First-principles data

Crystal	Symmetry	Functional	Single-axis r.m.s. atomic displacement √⟨u²⟩ of In at T = 298 K (r2SCAN meta-GGA) [Å]
Zn3InGaO6	R3m	r2SCAN, harmonic	0.0682
Zn3InAlO6	R3m	r2SCAN, harmonic	0.0675